Simulation summary

Within r²SCAN, the (110) surface of spinel CdAl2S4 [Fd-3m] (remark: may be polar) is found to have a surface energy γ of 0.7 J m⁻². Within r2SCAN+rVV10, Pb31VSe32 [Pm-3m, No. 221] is found to have a theoretical energy gap of 0.3 eV. La2BiTe [I41/amd] was studied in r2SCAN+rVV10, where its D_calc equals 7.28 g/cm³, its energy relative to competing phases equals -5 meV/atom, its cohesion energy equals 4.98 eV atom⁻¹ and its density of states at the Fermi level equals 0.47 per eV per atom. Within r²SCAN, ScNbC2 [R-3m, No. 166] is found to have a theoretical energy gap of 0.0 eV. Within r²SCAN, Fe3Rh4Ge [P4/mmm, No. 123] is found to have a D_calc of 10.15 g/cm³, an energy relative to competing phases of 20 meV/atom, a cohesion energy of 5.25 eV atom⁻¹ and a density of states at the Fermi level of 0.37 per eV per atom. A (111) slab of Mn3Sn [Pm-3m, No. 221] was studied in r²SCAN, where its workfunction equals 4.2 eV. Mg2ZrCu [P4/nmm, No. 129] was studied in r²SCAN, where its E_f equals -0.1 eV atom⁻¹. Within r2SCAN+U (on a learned potential's structures, which DFT didn't relax again where its forces were small, with any size correction from that potential's own relaxations), Ca3FeAlHf2SiO12 [I-42d, No. 122] (remark: here with no correction for the supercell's size) is found to have an interstitial Cu migration barrier along the lowest-energy path of 0.752 eV.